Simulation summary

an O vacancy near the interface of amorphous La2O3 on amorphous SiO2, 0.5 Å into the amorphous La2O3 from interface 1 by r2SCAN (remark: one site in one model; shallow levels aren't counted; a nearby site is lower; a lower state of another sort isn't counted; a lower structure may be missing) → stable defect charge at E_F − E_V = 0, with E_V that of a-La2O3 2 e, q(E_F = E_CBM), a-La2O3 0.00 e